DFT results

At the r2SCAN level, hexagonal ZnO (P6<sub>3</sub>mc) (wurtzite structure, under a constant hydrostatic pressure of 4 GPa, in tension along [0001], other stresses relaxed, stress and strain counted from the hydrostatic state) shows a lowest phonon frequency at 18.8% tensile strain (small-supercell wavevectors, translational modes excluded, negative if imaginary) of 2.10 THz. According to r2SCAN, cubic Al<sub>3</sub>Sc (Pm-3m) (L12 structure, under a constant hydrostatic pressure of 8 GPa, in shear on (111) along [11-2], other stresses relaxed, stress and strain counted from the hydrostatic state) has a frequency of the softest non-translational phonon mode in a small supercell under 17.5% shear strain (negative values denote imaginary modes) of 1.63 THz. At the r2SCAN level, Ru (Fm-3m) (in compression along [111], other stresses relaxed) (remark: past the first instability in r2SCAN) shows a lowest phonon frequency at 6% compressive strain (small-supercell wavevectors, translational modes excluded, negative if imaginary) of -1.57 THz, a lowest phonon frequency at 8% compressive strain (small-supercell wavevectors, translational modes excluded, negative if imaginary) of -3.40 THz and a lowest phonon frequency at 14% compressive strain (small-supercell wavevectors, translational modes excluded, negative if imaginary) of -7.69 THz. According to r2SCAN, RuSi (Pm-3m) (under a constant hydrostatic tension of 2 GPa, in shear on (110) along [001], other stresses relaxed, stress and strain counted from the hydrostatic state) (remark: past the first instability in r2SCAN) has a frequency of the softest non-translational phonon mode in a small supercell under 14% shear strain (negative values denote imaginary modes) of -2.46 THz and a frequency of the softest non-translational phonon mode in a small supercell under 21% shear strain (negative values denote imaginary modes) of -4.24 THz. According to r2SCAN, cubic AlAs (F-43m) (in shear on (111) along [-1-12], other stresses relaxed) has a frequency of the softest non-translational phonon mode in a small supercell under 21% shear strain (negative values denote imaginary modes) of 2.09 THz and a frequency of the softest non-translational phonon mode in a small supercell under 28% shear strain (negative values denote imaginary modes) of 1.34 THz. At the r2SCAN level, cubic ZnTe (F-43m) (in tension along [110], other stresses relaxed) shows a lowest phonon frequency at 20% tensile strain (small-supercell wavevectors, translational modes excluded, negative if imaginary) of 0.31 THz. According to PBEsol, cubic CoFe (Pm-3m) (in tension along [111], other stresses relaxed) has a lowest phonon frequency at 12.5% tensile strain (small-supercell wavevectors, translational modes excluded, negative if imaginary) of 3.21 THz and a lowest phonon frequency at 17.5% tensile strain (small-supercell wavevectors, translational modes excluded, negative if imaginary) of 1.66 THz.